Calculated properties

| Formula | System | Theory | Remark | Surface reaction barrier from the adsorbed reactant, E_act [eV] | Relative energy of the transition state (zero = separated reactants) [eV] | Activation energy of the reverse reaction [eV] |
|---|---|---|---|---|---|---|
| Ru(0001) clean surface | reaction TiCl4 → TiCl3* + Cl* (dissociative adsorption), slab model with a 1.01 nm² lateral cell | r2SCAN+rVV10 | this method missed its lab check on barriers; a higher saddle may lie on the way; other bonds change too; the saddle covers only a later part of the step | 0.19 | -3.34 | 0.16 |